Calculated properties

formula  space group  system  theory  remark  result
MnFe8Pt3  Cmmm  neutral Fe-on-Pt antisite (next to 10 Fe and 2 Mn), 24-atom cell  r²SCAN  not the ground state  D(E) averaged from about 0.4 eV below to about 0.4 eV above E_F 0.687 states/eV per atom; spin polarization P close to the Fermi level -65.98 %; total spin moment m_s of the cell 60.34 μ_B; max. atomic spin moment m_s 3.715 μ_B
Br4 Cs1 Cu2 Li1  I222  -  LDA  doubtful: it includes the strain energy of another functional's geometry  ΔE_f -1.11 eV/atom
Ta2MoCo  P4/mmm  -  vdW-DF-C09  doubtful: it includes the strain energy of another functional's geometry  ΔE_f -0.16 eV/atom
C7 Ta4 Zr3  C2/m  Hf_Zr (site 1 of 2), substitution level 1/9  r²SCAN  -  substitution energy -0.11 eV
CdSn2O2Br2  C2/m  sheet, 2 layers  HSE12s  -  theoretical electronic band gap 2.94 eV
Bi1 Pd2  P-62m  -  GGA-PBEsol  -  elastic modulus C33 147.8 GPa; elastic modulus C44 18.93 GPa; ν (Hill average) 0.418; longitudinal sound velocity v_l (polycrystalline) 3.514 km s⁻¹; isotropic aggregate V_S 1.320 km s⁻¹; Debye temperature (elastic) 169.4 K
Sn2 Te3  Pnma  2D form, 2-layer-thick film  vdW-DF3-opt2  doubtful  work function 4.98 eV
Ti2Rh  I4/mmm  Na substituting for Ti, 1 in 18  r²SCAN  -  lattice parameter along the a axis 3.065 Å; cell length c 9.843 Å; average bond length at the dopant site (14 nearest neighbors) 2.947 Å; atomic volume change ΔΩ/Ω_0 1.101 %